First-principles data

Task: estimate the DFT-r2SCAN result for Ca5N2Se2 (C2/m, no. 12) (T/K = 300).
Answer: cubic forces at classical thermal displacements percent of harmonic 16, four phonon percent of heat carrying phonons scattering 18 and tunnelling percent of conductivity 18

Q: What does r²SCAN + SOC give for holes in BTe (R-3m)?
A: The Seebeck coefficient at 600 K (doping 1e+18 per cm³) is 538 μV/K, the Seebeck coefficient at 600 K (doping 1e+19 per cm³) is 343 μV/K, the Seebeck coefficient at 600 K (doping 1e+20 per cm³) is 174 μV/K and the Seebeck coefficient at 600 K (doping 1e+21 per cm³) is 45 μV/K.

Q: What does DFT-r2SCAN give for CaY2HfO6 (R3, no. 146) (remark: signs depend on the cell's orientation)?
A: The Pockels coefficient (r13) is -1.13 pm/V, the Pockels coefficient (r11) is -1.04 pm/V, the Pockels coefficient (r33) is -0.65 pm/V, the Pockels coefficient (r51) is -0.46 pm/V, the Pockels coefficient (r22) is -0.16 pm/V and the Pockels coefficient (r41) is -0.07 pm/V.

Task: estimate the r²SCAN + SOC result for holes in the valence band of Ag2MgGeTe4 (I-42m, no. 121) (remark: The undoped crystal's own electrons and holes change the coefficient by 10 μV/K or more up to 10¹⁸ per cm³ at 300 K, up to 10¹⁹ at 600 K and up to 10²⁰ at 900 K, and the second set's often at heavier doping and lower temperature too. Those values, of which some even have their sign reversed, hang on the gap, and on giving electrons and holes the same relaxation time. r2SCAN usually makes a gap too narrow. HSE06 gives these bands a gap of 0.60 eV).
Answer: highest power factor over relaxation time (300 K) 6.3 ×10¹⁰ W/(m K² s), highest power factor over relaxation time (600 K) 23 ×10¹⁰ W/(m K² s) and highest power factor over relaxation time (900 K) 43 ×10¹⁰ W/(m K² s)

Q: What does DFT-r2SCAN give for TiMnCoSn (F-43m)?
A: The mean on site force constant (Ti) is 98 N/m, the mean on site force constant (Mn) is 119 N/m, the mean on site force constant (Co) is 67 N/m and the mean on site force constant (Sn) is 169 N/m.

Task: estimate the DFT-r2SCAN result for Ca2RuSbO6 (P2_1/c, no. 14) (T/K = 300).
Answer: lattice thermal conductivity 6.8 W/(m K), isotopically pure lattice thermal conductivity 6.8 W/(m K), lattice thermal conductivity in 100 nm grains 4.7 W/(m K), lattice thermal diffusivity 2.5 mm²/s, isochoric heat capacity 2.75 MJ/(m³ K) and heat capacity weighted anharmonic linewidth percent of frequency 1.7

Q: What does DFT-r2SCAN give for Hf5GaSb3 (P63/mcm) (remark: without LO-TO splitting)?
A: The top optical phonon is 233 cm⁻¹.

Task: estimate the DFT-r2SCAN result for TeOF2 (P21).
Answer: switching barrier upper bound 52.5 meV/atom, polar well depth upper bound 17.3 meV/atom, ideal switching field upper bound 129 MV/cm and non-polar reference's energy above the crystal 52.5 meV/atom

Q: What does DFT-r2SCAN give for H-type La2Si2O7 (P-1) (at 600 K)?
A: The lattice thermal conductivity is 1.5 W/(m K), the isotopically pure lattice thermal conductivity is 1.5 W/(m K), the lattice thermal conductivity in 100 nm grains is 1.3 W/(m K), the lattice thermal diffusivity is 0.53 mm²/s, the isochoric heat capacity is 2.78 MJ/(m³ K) and the heat capacity weighted anharmonic linewidth percent of frequency is 4.3.

Q: What does r²SCAN+rVV10 give for Y2SnSe4 (C2/m, no. 12)?
A: The mean on site force constant (Y) is 118 N/m, the mean on site force constant (Sn) is 49 N/m and the mean on site force constant (Se) is 83 N/m.

Task: estimate the DFT-r2SCAN result for NaLiB2N2H10 (P-1, no. 2).
Answer: highest phonon frequency 3532 cm-1, mean phonon frequency 1111 cm-1, Debye temperature of the mean phonon frequency 2132 K, widest phonon gap 1080 cm-1, zero point energy 206.6 meV/atom and isochoric specific heat at 298 K 1.85 J/(g K)

Task: estimate the HSE06 + SOC result for electrons in Ag2ZnSnS4 (I-42m).
Answer: Seebeck coefficient at 900 K (doping 1e+18 per cm³) -430 μV/K, Seebeck coefficient at 900 K (doping 1e+19 per cm³) -239 μV/K and Seebeck coefficient at 900 K (doping 1e+20 per cm³) -93 μV/K

Task: estimate the DFT-r2SCAN result for Be4Si2O7(OH)2 (Cmc21).
Answer: largest Pockels coefficient 0.98 pm/V, largest n3r 4.14 pm/V and largest n3r over the permittivity along the field 0.77 pm/V

Task: estimate the r²SCAN + SOC result for β-TeI (C2/m) (remark: The undoped crystal's own electrons and holes change the coefficient by 10 μV/K or more up to 10¹⁸ per cm³ at 600 K and up to 10¹⁹ at 900 K, and the second set's often at heavier doping and lower temperature too. Those values, of which some even have their sign reversed, hang on the gap, and on giving electrons and holes the same relaxation time. r2SCAN usually makes a gap too narrow. HSE06 gives these bands a gap of 1.11 eV).
Answer: undoped Seebeck coefficient (600 K) -401 μV/K and undoped Seebeck coefficient (900 K) -306 μV/K

Q: What does r²SCAN+rVV10 give for LaAgMgTe3 (P2_1/m, no. 11)?
A: The rms displacement along one axis at 0 K (Ag) is 0.048 Å, the rms displacement along one axis at 0 K (La) is 0.039 Å, the rms displacement along one axis at 0 K (Mg) is 0.067 Å and the rms displacement along one axis at 0 K (Te) is 0.040 Å.

Q: What does DFT-r2SCAN give for BaMg3GeN4 (Cm, no. 8)?
A: The rms displacement at 298 K (Ge, a) is 0.059 Å, the rms displacement at 298 K (Ge, b) is 0.063 Å, the rms displacement at 298 K (Ge, c) is 0.059 Å, the rms displacement at 298 K (N, a) is 0.075 Å, the rms displacement at 298 K (N, b) is 0.071 Å and the rms displacement at 298 K (N, c) is 0.075 Å.